tetragonal V5Se4 in I4/m by DFT-PBEsol -> volume 15 Å³/atom
SiTe in C2, -0.5% uniaxial strain along [100] by r²SCAN+D3(BJ) -> strain energy per atom 0.052 meV per atom, uniaxial stress (+ tensile, − compressive) -0.110 GPa
ZrMn4In in F-43m, spins up-up-down-down by hybrid DFT (HSE06) -> magnetic moment 0.0 μB/atom
BaTiO3 in Amm2 by hybrid DFT (HSE06) -> average electron effective mass 0.79 m_0; vs lab value: BaTiO3 (phase not stated): electron mass 10 m_e (smallest effective mass, slightly oxygen-deficient)
Mg2BiSbO6 in R-3 by hybrid DFT (HSE06) -> calculated min. direct gap 4.339 eV, median ħω of optical transitions 8.682 eV
Sc3Au2Ag in P4/mmm by DFT (r2SCAN) -> bulk modulus K 106 GPa
trüstedtite (trinickel tetraselenide) by SevenNet-0 (machine-learned potential) -> bulk modulus K 100 GPa
Zn3InBiSe6 in R3 by SevenNet-0 (machine-learned potential) -> G_VRH 11.53 GPa, VRH-averaged elastic modulus E 30.52 GPa, second-order elastic constant C11 53.87 GPa, second-order elastic constant C12 32.28 GPa, second-order elastic constant C13 14.24 GPa, second-order elastic constant C33 39.28 GPa